Simulation summary

| Formula | Symmetry | Functional | Volume [Å³ per atom] |
|---|---|---|---|
| RuCo2Si6 | P-3m1, trigonal | PET-OMat-S (machine-learned potential) | 13.6 |